Calculated properties

When the potassium aluminum telluride KAlTe2 (C2/c, No. 15) is calculated with DD-RSH-CAM with spin-orbit coupling, the calculated DD-RSH-CAM Eg(min. direct) − Eg(fundamental) is 0.00 eV. We ran DD-RSH-CAM with spin-orbit coupling on GeO2 (I-42d) and found that its calculated DD-RSH-CAM Eg(min. direct) − Eg(fundamental) is 0.20 eV.